{"compound": "AgCuAl", "space_group": "Imma, #74", "method": "PET-OMAD-S (machine-learned potential)", "remark": "without LO-TO splitting", "highest-frequency Γ mode without LO–TO splitting [cm^-1]": 475}
{"compound": "Mo5Co", "space_group": "C2/m, #12", "method": "DFT (PBEsol)", "remark": "without LO-TO splitting", "highest-frequency Γ mode without LO–TO splitting [cm^-1]": 255}
{"compound": "CdPbAs2", "space_group": "Amm2", "method": "PET-OMAD-S (machine-learned potential)", "remark": "without LO-TO splitting", "highest-frequency Γ mode without LO–TO splitting [cm^-1]": 221}
{"compound": "MnWB", "space_group": "P4/mbm, #127", "method": "DFT (r2SCAN)", "remark": "doubtful; without LO-TO splitting", "highest-frequency Γ mode without LO–TO splitting [cm^-1]": 596}
{"compound": "Pt3Ni4Cu", "space_group": "I4/mmm, #139", "method": "rVV10", "remark": "without LO-TO splitting", "highest-frequency Γ mode without LO–TO splitting [cm^-1]": 234}
{"compound": "VPt2S6", "space_group": "P-3m1, #164", "method": "rev-vdW-DF2", "remark": "without LO-TO splitting", "highest-frequency Γ mode without LO–TO splitting [cm^-1]": 337}
{"compound": "Ti2ZrSiGe5", "space_group": "C2, #5", "method": "PET-OMAD-S (machine-learned potential)", "remark": "without LO-TO splitting", "highest-frequency Γ mode without LO–TO splitting [cm^-1]": 305}
{"compound": "Y4Pt4Ga", "space_group": "C2/m, #12", "method": "DFT (PBEsol)", "remark": "without LO-TO splitting", "highest-frequency Γ mode without LO–TO splitting [cm^-1]": 235}
{"compound": "YSc2Sn4", "space_group": "Immm, #71", "method": "DFT (r2SCAN)", "remark": "without LO-TO splitting", "highest-frequency Γ mode without LO–TO splitting [cm^-1]": 230}
{"compound": "MoSiC2", "space_group": "P-4m2, #115", "system": "at 5 GPa", "method": "DFT (PBEsol)", "remark": "without LO-TO splitting", "highest-frequency Γ mode without LO–TO splitting [cm^-1]": 738}
{"compound": "Ir2CoRuSi2", "space_group": "P3m1, #156", "method": "PET-OMat-S (machine-learned potential)", "remark": "without LO-TO splitting", "highest-frequency Γ mode without LO–TO splitting [cm^-1]": 387}
{"compound": "Ru3Si2B2", "space_group": "Cmmm, #65", "method": "hybrid DFT (HSE06)", "remark": "without LO-TO splitting", "highest-frequency Γ mode without LO–TO splitting [cm^-1]": 1257}
{"compound": "Sc3Fe2Au", "space_group": "P4/mmm, #123", "method": "DFT (PBEsol)", "remark": "without LO-TO splitting", "highest-frequency Γ mode without LO–TO splitting [cm^-1]": 315}
{"compound": "Ba2Mg2PBiO", "space_group": "Cm, #8", "method": "SevenNet-0 (machine-learned potential)", "remark": "without LO-TO splitting", "highest-frequency Γ mode without LO–TO splitting [cm^-1]": 554}
{"compound": "NaC9H7O7", "space_group": "P-1, #2", "method": "DFT (r2SCAN)", "remark": "without LO-TO splitting", "highest-frequency Γ mode without LO–TO splitting [cm^-1]": 3606}
{"compound": "CsCuZnSe2", "space_group": "Cmme, #67", "method": "DFT (PBEsol)", "remark": "without LO-TO splitting", "highest-frequency Γ mode without LO–TO splitting [cm^-1]": 312}
{"compound": "Ni2AgAl3", "space_group": "P3m1, #156", "method": "DFT (PBEsol)", "remark": "without LO-TO splitting", "highest-frequency Γ mode without LO–TO splitting [cm^-1]": 365}
{"compound": "Ba2InTe4", "space_group": "P21/m, #11", "method": "PET-OMAD-S (machine-learned potential)", "remark": "without LO-TO splitting", "highest-frequency Γ mode without LO–TO splitting [cm^-1]": 188}
{"compound": "ordered Mg0.6Hg0.4Se0.4Te0.6", "space_group": "Imm2, #44", "method": "DFT (PBEsol)", "remark": "without LO-TO splitting", "highest-frequency Γ mode without LO–TO splitting [cm^-1]": 288}
{"compound": "Co2NiIrAl4", "space_group": "Pmm2, #25", "method": "MACE-MPA-0 (machine-learned potential)", "remark": "without LO-TO splitting", "highest-frequency Γ mode without LO–TO splitting [cm^-1]": 372}
{"compound": "ZrPo", "space_group": "P63/mmc, #194", "system": "+1.5% uniaxial strain along [1-100], other dimensions held", "method": "DFT (LDA)", "remark": "without LO-TO splitting", "highest-frequency Γ mode without LO–TO splitting [cm^-1]": 169}
{"compound": "Zn8S3O2SeTe2", "space_group": "Pmm2", "method": "SevenNet-l3i5 (machine-learned potential)", "remark": "without LO-TO splitting", "highest-frequency Γ mode without LO–TO splitting [cm^-1]": 411}
{"compound": "In5Al2Sb7", "space_group": "I-4m2, #119", "method": "PET-OMat-S (machine-learned potential)", "remark": "without LO-TO splitting", "highest-frequency Γ mode without LO–TO splitting [cm^-1]": 303}
{"compound": "CrTiBr5", "space_group": "Immm, #71", "method": "DFT (PBEsol)", "remark": "without LO-TO splitting", "highest-frequency Γ mode without LO–TO splitting [cm^-1]": 285}